{"formula": "hydroxylated (-111) surface of monoclinic HfO₂ with 2.3 terminal and 2.3 bridging OH groups per nm²", "case": "Cl atom (in Cl3Zr; bonded to Zr, and to Hf of the surface; Cl-Zr 2.61 Å, Cl-surface Hf 2.71 Å) of the adsorbed product of the step O-H* + ZrCl4 → O-ZrCl3* + HCl, at a coverage of 0.76/nm²", "xc": "r²SCAN+rVV10", "remark": "the product may have lower forms", "Δz above the uppermost heavy atom of the adsorbate-free surface [angstrom]": 0.9}
{"formula": "amorphous SiO2 with 4.1 OH per nm²", "case": "N atom (in C11H24N3Zr; bonded to 2 C and Zr; N-C 1.44 to 1.45 Å, N-Zr 2.04 Å) of reacted ZrCp(NMe2)3 (turned into C11H24N3Zr (with H from the slab, on O)), coverage 0.69 per nm²", "xc": "r²SCAN+rVV10", "remark": "one small patch, and a learned potential made the glass; the surface is metastable, as it has a lower form; other products may be lower", "Δz above the uppermost heavy atom of the adsorbate-free surface [angstrom]": 2.6}
{"formula": "p(2×2)-O/Ir(111) (0.25 ML, fcc hollow)", "case": "O atom (in C10H10Co2O4; bonded to C; O-C 1.15 Å; one of 2 alike) of reacted dicobalt hexacarbonyl tert-butylacetylene (split into C10H10Co2O4 (on Ir), CO (on Ir and O) and CO2 (with O from the slab, with no bond to the surface)), at a coverage of 0.98/nm²", "xc": "r²SCAN+rVV10", "remark": "other products may be lower", "Δz above the uppermost heavy atom of the adsorbate-free surface [angstrom]": 2.2}
{"formula": "bare Al(111)", "case": "Cl atom (bonded to Al of the surface; Cl-surface Al 2.18 Å) of the adsorbed product of the step MoO2Cl* → MoO2* + Cl* (earlier: MoO2Cl2 dissociates at its bond to Cl), coverage 0.91 per nm²", "xc": "r²SCAN+rVV10", "remark": "the product may have lower forms", "Δz above the uppermost heavy atom of the adsorbate-free surface [angstrom]": 2.5}
{"formula": "a-InGaZnO₄ (6.9 OH/nm²)", "case": "Cl atom (bonded to Si; Cl-Si 2.14 Å; one of 2 alike) of intact adsorbed SiHCl3, at a coverage of 0.86/nm²", "xc": "r²SCAN+rVV10", "remark": "one small patch, and a learned potential made the glass; the surface is metastable, as it has a lower form; at best metastable, as a reacted form is lower; a bond of the surface opens", "Δz above the uppermost heavy atom of the adsorbate-free surface [angstrom]": -1.0}
{"formula": "hydroxylated monoclinic ZrO₂ (-111) facet with 4.5 μ-OH groups per nm²", "case": "Zr atom (in C7H12NOZr; bonded to O, N and 5 C, and to 2 O of the surface) of the adsorbed product of the step O-Zr(C5H5)(NMe2)2* + H2O → O-Zr(C5H5)(NMe2)(OH)* + HNMe2 (earlier: ZrCp(NMe2)3 binds at O-H and loses NMe2 as HNMe2), at a coverage of 0.75/nm²", "xc": "r²SCAN+rVV10", "remark": "the product may have lower forms", "Δz above the uppermost heavy atom of the adsorbate-free surface [angstrom]": 1.2}
{"formula": "bare Cu(111) slab", "case": "F atom (bonded to I, and to Cu of the surface; F-I 2.13 Å, F-surface Cu 2.12 Å; one of 2 alike) of intact adsorbed IF5, at a coverage of 1.14/nm²", "xc": "r²SCAN+rVV10", "remark": "partly dissociated, with a bond stretched by over 18%", "Δz above the uppermost heavy atom of the adsorbate-free surface [angstrom]": 2.1}
{"formula": "clean CoSi₂(111) surface with Si–Co–Si trilayer termination", "case": "C atom (in C8H21N2Si; bonded to N and 3 C; C-N 1.48 Å, C-C 1.52 to 1.53 Å) of reacted SiH2(NHtBu)2 (split into C8H21N2Si (on Co and Si) and H (on Co and Si)), at a coverage of 0.91/nm²", "xc": "r²SCAN+rVV10", "remark": "other products may be lower", "Δz above the uppermost heavy atom of the adsorbate-free surface [angstrom]": 4.0}
{"formula": "NH₂/H-terminated Si(100)-(2×1) (one of each per dimer, all NH₂ on the same side of the dimer row)", "case": "Cl atom (bonded to Si; Cl-Si 2.08 Å) of intact adsorbed SiH2Cl2, at a coverage of 0.85/nm²", "xc": "r²SCAN+rVV10", "remark": "at best metastable, as a reacted form is lower", "Δz above the uppermost heavy atom of the adsorbate-free surface [angstrom]": 1.7}
{"formula": "bare Ru(0001)", "case": "O atom (in C5O5W; bonded to C, and to Ru of the surface; O-C 1.25 Å, O-surface Ru 2.16 Å) of reacted W(CO)6 (split into C5O5W (on Ru) and CO (on Ru)), coverage 0.99 per nm²", "xc": "r²SCAN+rVV10", "remark": "other products may be lower", "Δz above the uppermost heavy atom of the adsorbate-free surface [angstrom]": 2.1}
{"formula": "amorphous Si₃N₄ bearing 4.3 NH₂ groups and 4.3 NH groups per square nanometer", "case": "F atom (bonded to Si; F-Si 1.60 Å; one of 3 alike) of intact adsorbed SiF4, at a coverage of 0.86/nm²", "xc": "r²SCAN+rVV10", "remark": "one small patch, and a learned potential made the glass; the surface is metastable, as it has a lower form; at best metastable, as a reacted form is lower", "Δz above the uppermost heavy atom of the adsorbate-free surface [angstrom]": -1.0}
{"formula": "bare C54-TiSi2(001)", "case": "Cl atom (bonded to Si; Cl-Si 2.09 Å) of intact adsorbed Si2Cl6, coverage 0.64 per nm²", "xc": "r²SCAN+rVV10", "remark": "the thin slab distorts; the surface is metastable, as it has a lower form; partly dissociated, with a bond stretched by over 18%; at best metastable, as a reacted form is lower; a bond of the surface opens", "Δz above the uppermost heavy atom of the adsorbate-free surface [angstrom]": 4.0}
{"formula": "Mo(110)-(2×1) with 0.5 ML of O in threefold hollow sites", "case": "F atom (in F3S; bonded to S; F-S 1.55 Å; one of 2 alike) of reacted SF6 (split into F3S (on O) and 3 × F (on Mo)), at a coverage of 0.89/nm²", "xc": "r²SCAN+rVV10", "remark": "other products may be lower", "Δz above the uppermost heavy atom of the adsorbate-free surface [angstrom]": 2.3}
{"formula": "clean RuAl(110) slab", "case": "O atom (bonded to C, and to Ru of the surface; O-C 1.18 Å, O-surface Ru 2.39 Å) of intact adsorbed W(CO)6, at a coverage of 1.00/nm²", "xc": "r²SCAN+rVV10", "remark": "at best metastable, as a reacted form is lower", "Δz above the uppermost heavy atom of the adsorbate-free surface [angstrom]": 2.4}
{"formula": "clean (0001) face of Al₂O₃ in the alpha phase", "case": "F atom (bonded to Si, and to Al of the surface; F-Si 1.74 Å, F-surface Al 1.84 Å) of intact adsorbed SiF4, at a coverage of 0.73/nm²", "xc": "r²SCAN+rVV10", "remark": "partly dissociated, with a bond stretched by over 18%; a bond of the surface opens", "Δz above the uppermost heavy atom of the adsorbate-free surface [angstrom]": 1.9}
{"formula": "clean TiN(100) slab", "case": "C atom (in C8H10O2Ru; bonded to O and Ru; C-O 1.19 Å, C-Ru 1.80 Å) of the adsorbed product of the step Ru(dmbd)(CO)3 → Ru(dmbd)(CO)2* + CO* (dmbd = 2,3-dimethylbutadiene), at a coverage of 0.86/nm²", "xc": "r²SCAN+rVV10", "remark": "the product may have lower forms", "Δz above the uppermost heavy atom of the adsorbate-free surface [angstrom]": 2.5}
{"formula": "hydroxylated anatase TiO2(001), with 4.7 terminal OH per nm²", "case": "Cl atom (in Cl3Hf; bonded to Hf; Cl-Hf 2.35 Å; one of 2 alike) of the adsorbed product of the step O-H* + HfCl4 → O-HfCl3* + HCl, coverage 0.78 per nm²", "xc": "r²SCAN+rVV10", "remark": "the real surface's full reconstruction is left out; the product may have lower forms", "Δz above the uppermost heavy atom of the adsorbate-free surface [angstrom]": 1.8}
{"formula": "clean NiAl(110) slab", "case": "O atom (bonded to C; O-C 1.17 Å) of intact adsorbed Co(CO)3(NO), at a coverage of 1.08/nm²", "xc": "r²SCAN+rVV10", "Δz above the uppermost heavy atom of the adsorbate-free surface [angstrom]": 2.8}
{"formula": "bare Co(0001) slab", "case": "F atom (bonded to Mo; F-Mo 1.83 Å; one of 2 alike) of intact adsorbed MoF6, at a coverage of 1.19/nm²", "xc": "r²SCAN+rVV10", "remark": "at best metastable, as a reacted form is lower", "Δz above the uppermost heavy atom of the adsorbate-free surface [angstrom]": 4.2}
{"formula": "bare W(110)", "case": "C atom (in C5O5W; bonded to O and W, and to 3 W of the surface; C-O 1.29 Å, C-W 2.12 Å, C-surface W 2.22 to 2.43 Å) of reacted W(CO)6 (split into C5O5W (on W) and CO (on W)), coverage 0.88 per nm²", "xc": "r²SCAN+rVV10", "remark": "other products may be lower", "Δz above the uppermost heavy atom of the adsorbate-free surface [angstrom]": 1.6}
{"formula": "Si₀.₅Ge₀.₅(100)-(2×1):H with one H per dimer atom", "case": "F atom (bonded to Si of the surface; F-surface Si 1.65 Å) of reacted ClF3 (split into Cl (on Si) and 3 × F (on Si)), at a coverage of 0.82/nm²", "xc": "r²SCAN+rVV10", "remark": "one random arrangement of the alloy; other products may be lower", "Δz above the uppermost heavy atom of the adsorbate-free surface [angstrom]": -1.9}
{"formula": "clean NiSi(010) slab (Miller indices referred to the Pnma cell with b shortest)", "case": "Si atom (bonded to 2 H and N, and to 2 Ni and Si of the surface) of intact adsorbed SiH3(NiPr2), at a coverage of 0.89/nm²", "xc": "r²SCAN+rVV10", "remark": "the thin slab distorts; the surface is metastable, as it has a lower form", "Δz above the uppermost heavy atom of the adsorbate-free surface [angstrom]": 2.0}
{"formula": "AlN(0001) with 3/4 ML of F (1 ML = one per top-layer Al atom)", "case": "Cl atom (in Cl3Si; bonded to Si; Cl-Si 1.98 Å; one of 2 alike) of reacted SiCl4 (split into Cl3Si (on F) and Cl (on Al)), at a coverage of 1.00/nm²", "xc": "r²SCAN+rVV10", "remark": "the slab has an unscreened polarization field; other products may be lower", "Δz above the uppermost heavy atom of the adsorbate-free surface [angstrom]": 2.4}